{"formula": "Σ19 grain boundary in rhodium with boundary plane (331)", "xc": "LDA (SIESTA, unrelaxed, basis: double-ζ polarised)", "area-specific resistance (ASR) [fΩ m²]": 0.4376}
{"formula": "W Σ5(310) GB with interstitial B (site 2) and interstitial C (site 3) in a 2× supercell", "xc": "PET-MAD (a learned potential)", "segregation energy normalized by the number of defects [eV]": -2.40, "specific grain-boundary energy [J m⁻²]": -0.277, "grain-boundary free volume [Å]": 0.627}
{"formula": "amorphous Ti0.50(Si,Ge)0.50 contact to Si0.5Ge0.5 with C substituted for Ge at film site 24 (neighbours: 7 Ti, wide sample 6)", "xc": "r2SCAN", "extra volume due to the impurity atom [Å^3]": -13.4, "E_res after dopant removal [eV]": 0.047, "magnitude of the residual volume change after removing the dopant [Å^3]": 0.55}
{"formula": "variant 2 of the Ru (11-23) GB", "xc": "r2SCAN", "specific grain-boundary energy [J m⁻²]": 2.07, "grain-boundary free volume [Å]": 0.342, "area-specific resistance (ASR) [fΩ m²]": 0.7162}
{"formula": "Si hopping along Si⁰-Si³⁺-O at a Si(001)/SiO2 interface, model B (entry 4: Si-Si 2.36 Å, Si-O-Si 134°)", "xc": "PET-MAD (a learned potential)", "ΔEf referenced to the same atom in the Si crystal [eV]": 3.95, "migration barrier height ΔEm [eV]": 0.616}
{"formula": "oxygen on -3.5%-strained Ru_ML/Zn/Ag(111)", "xc": "PET-MAD (a learned potential)", "adsorption energy of oxygen at a coverage of 1/4 ML [eV]": -4.62, "O adsorption energy (θ = 1/4 → 1/2 ML) [eV]": -3.94, "differential Ead of O (θ from 1/2 to 1 ML) [eV]": -3.25, "perpendicular O vibrational frequency at 1/4 ML [1/cm]": 509}
{"formula": "Σ5(310) copper grain boundary with phosphorus occupying interstitial position 1", "xc": "PET-MAD (a learned potential, grain ang: 18, relaxed ang: 13)", "segregation energy normalized by the number of defects [eV]": -0.637, "grain-boundary free volume [Å]": 0.807}
{"formula": "W Σ9(114) GB + S (interstitial, site 1)", "xc": "PET-MAD (a learned potential)", "segregation energy normalized by the number of defects [eV]": -3.02, "grain-boundary free volume [Å]": 0.778}
{"formula": "a Σ5(210) grain boundary in Rh with S in hole 1 and C in hole 2", "xc": "PET-MAD (a learned potential)", "segregation energy normalized by the number of defects [eV]": -1.12, "specific grain-boundary energy [J m⁻²]": -0.844, "grain-boundary free volume [Å]": 1.76}
{"formula": "Σ9(221) grain boundary in Cu with S in hole 1 and its tight atom taken out", "xc": "LDA (SIESTA, on a learned potential's structure, single-ζ)", "area-specific resistance (ASR) [fΩ m²]": 0.8506}
{"formula": "oxygen on a monolayer of Al on Cu on Pt(111) at -3% strain", "xc": "PET-MAD (a learned potential)", "adsorption energy of oxygen at a coverage of 1/4 ML [eV]": -5.18, "O adsorption energy (θ = 1/4 → 1/2 ML) [eV]": -5.45, "differential Ead of O (θ from 1/2 to 1 ML) [eV]": -6.08, "perpendicular O vibrational frequency at 1/4 ML [1/cm]": 468}
{"formula": "coincidence site lattice grain boundary in copper (Σ = 17, (410) boundary plane)", "xc": "r2SCAN", "specific grain-boundary energy [J m⁻²]": 0.98, "grain-boundary free volume [Å]": 0.291, "area-specific resistance (ASR) [fΩ m²]": 0.1257}
{"formula": "O/Be(0001) (ε = +0.8%)", "xc": "PET-MAD (a learned potential)", "adsorption energy of oxygen at a coverage of 1/4 ML [eV]": -4.56, "O adsorption energy (θ = 1/4 → 1/2 ML) [eV]": -4.68, "differential Ead of O (θ from 1/2 to 1 ML) [eV]": -3.48, "perpendicular O vibrational frequency at 1/4 ML [1/cm]": 463}
{"formula": "O/Pt(111) at +2% strain after exposure to 10 L of O2 at 450 K", "xc": "kinetic Monte Carlo on r²SCAN (our DFT code)", "atomic oxygen coverage Θ [ML]": 0.12}
{"formula": "SiHCl insertion into H3SiH2Si-OH", "xc": "MP2 (PySCF, basis: jun-cc-pV(Q+d)Z)", "binding energy (BE) of the intermediate complex [kJ/mol]": 68.47, "ΔE‡ for insertion [kJ/mol]": -40.30, "overall reaction energy [kJ/mol]": -226.34}
{"formula": "oxygen on a monolayer of Ni on Zn on Cu(111) at -2% strain", "xc": "PET-MAD (a learned potential)", "adsorption energy of oxygen at a coverage of 1/4 ML [eV]": -3.53, "O adsorption energy (θ = 1/4 → 1/2 ML) [eV]": -2.52, "differential Ead of O (θ from 1/2 to 1 ML) [eV]": -0.843, "perpendicular O vibrational frequency at 1/4 ML [1/cm]": 543}
{"formula": "N hopping along Si⁰-Si²⁺-O at a Si(001)/SiO2 interface, model B (entry 35: Si-Si 2.42 Å, Si-O-Si 145°) at -4.5% strain", "xc": "HSE06", "energy after the jump minus energy before [eV]": 4.59, "migration barrier height ΔEm [eV]": 5.44}
{"formula": "B_Si defect at film site 9 of Si/a-Ti0.50Si0.50 interface sample 17 (coordination environment: 6 Ti, 3 Si)", "xc": "PET-MAD (a learned potential, unrelaxed)", "impurity segregation energy from the bulk [eV]": 0.0136}
{"formula": "S hopping along Si³⁺-O-Si⁴⁺ at a Si(110)/SiO2 interface, model C (across 12: Si-O-Si 136°) at -0.1% strain", "xc": "HSE06", "ΔEf referenced to the same atom in the Si crystal [eV]": 2.90, "energy after the jump minus energy before [eV]": -0.105, "migration barrier height ΔEm [eV]": 0.868}
{"formula": "O/Pd(111) (ε = -2.2%)", "xc": "the mean of r²SCAN and BEEF-vdW", "adsorption energy of oxygen at a coverage of 1/4 ML [eV]": -1.24, "O adsorption energy (θ = 1/4 → 1/2 ML) [eV]": -0.414, "differential Ead of O (θ from 1/2 to 1 ML) [eV]": 0.961, "perpendicular O vibrational frequency at 1/4 ML [1/cm]": 463, "ΔE for exchanging the top two layers in the presence of oxygen [eV atom⁻¹]": 0.00}
{"formula": "Σ13(510) iridium grain boundary in its second structural variant", "xc": "LDA (CP2K, on a learned potential's structure)", "area-specific resistance (ASR) [fΩ m²]": 0.5137}
{"formula": "As in a void of the film (site 1, with 2 Ti and 4 Si as neighbours) at a contact of amorphous Ti0.50Si0.50 on Si, sample 11", "xc": "PET-MAD (a learned potential, unrelaxed)", "impurity segregation energy from the bulk [eV]": 0.882}
{"formula": "oxygen on a monolayer of Al on Cd(0001)", "xc": "PET-MAD (a learned potential)", "adsorption energy of oxygen at a coverage of 1/4 ML [eV]": -5.37, "O adsorption energy (θ = 1/4 → 1/2 ML) [eV]": -5.87, "differential Ead of O (θ from 1/2 to 1 ML) [eV]": -6.29, "perpendicular O vibrational frequency at 1/4 ML [1/cm]": 346}
{"formula": "O on Os–Re–Os(0001) under +1% strain", "xc": "PET-MAD (a learned potential)", "adsorption energy of oxygen at a coverage of 1/4 ML [eV]": -3.69, "O adsorption energy (θ = 1/4 → 1/2 ML) [eV]": -3.25, "differential Ead of O (θ from 1/2 to 1 ML) [eV]": -2.48, "perpendicular O vibrational frequency at 1/4 ML [1/cm]": 511}